Calculated properties

Formula  Symmetry  Case  Functional  Result
TaNb3C3  R3m  V substituting for Ta, 1 in 4  PBE  near-Fermi-level density of states (DOS, window half-width ≈ 0.4 eV) 0.411 states/eV per atom
Ti2NbN3  I4/mmm  -  PBE  near-Fermi-level density of states (DOS, window half-width ≈ 0.4 eV) 0.426 states/eV per atom
CrW4N5  #38  oxygen atom occupying a nitrogen lattice site (site 3 of 5), doped with 10% oxygen  PBEsol  near-Fermi-level density of states (DOS, window half-width ≈ 0.4 eV) 0.573 states/eV per atom; spin polarization ratio near the Fermi energy 18.90 %; total spin magnetic moment of the cell 3.954 μB
MoTaS2Te2  #187  niobium atom occupying a tantalum lattice site, 1/4 substitution  PBE+D3(BJ)  near-Fermi-level density of states (DOS, window half-width ≈ 0.4 eV) 0.530 states/eV per atom
Nb3Ta2HfN6  #6  neutral interstitial carbon, 24 atoms per supercell  LDA  near-Fermi-level density of states (DOS, window half-width ≈ 0.4 eV) 0.242 states/eV per atom
GaAl7  Cmmm  neutral Ga-on-Al antisite (next to 12 Al), 32-atom cell  LDA  near-Fermi-level density of states (DOS, window half-width ≈ 0.4 eV) 0.392 states/eV per atom
ordered Sn0.125Ge0.25Si0.625  #156  -  PBEsol  near-Fermi-level density of states (DOS, window half-width ≈ 0.4 eV) 0.116 states/eV per atom
MoSTe  #156  iodine atom occupying a tellurium lattice site (site 4 of 4), doped with 25% iodine  r2SCAN+rVV10  near-Fermi-level density of states (DOS, window half-width ≈ 0.4 eV) 0.228 states/eV per atom
TaVN2  Pmm2  -  PBEsol  near-Fermi-level density of states (DOS, window half-width ≈ 0.4 eV) 0.141 states/eV per atom
ordered Hf0.5Zr0.5As  #187  -  PBE  near-Fermi-level density of states (DOS, window half-width ≈ 0.4 eV) 0.336 states/eV per atom
Ni3Co4Fe7  #123  -  LDA  near-Fermi-level density of states (DOS, window half-width ≈ 0.4 eV) 1.204 states/eV per atom; spin polarization ratio near the Fermi energy -63.24 %; largest local spin magnetic moment μ_spin 2.622 μB
Si4CGe3  #38  neutral interstitial fluorine, 32 atoms per supercell  GFN1-xTB (tight binding)  near-Fermi-level density of states (DOS, window half-width ≈ 0.4 eV) 0.212 states/eV per atom
C15 Laves phase Ir2Ce  -  -  PBE  near-Fermi-level density of states (DOS, window half-width ≈ 0.4 eV) 1.694 states/eV per atom
Na6GeSe  #187  neutral vacant sodium site (11-fold site), 24 atoms per supercell  PBEsol  near-Fermi-level density of states (DOS, window half-width ≈ 0.4 eV) 0.249 states/eV per atom
spinel Co2SiO4  -  neutral vacant silicon site, 28 atoms per supercell  PBE  near-Fermi-level density of states (DOS, window half-width ≈ 0.4 eV) 0.386 states/eV per atom; spin polarization ratio near the Fermi energy -50.75 %; total spin magnetic moment of the cell 12.01 μB; largest local spin magnetic moment μ_spin 2.512 μB
Si2GeC  #156  -  GFN1-xTB (tight binding)  near-Fermi-level density of states (DOS, window half-width ≈ 0.4 eV) 0.082 states/eV per atom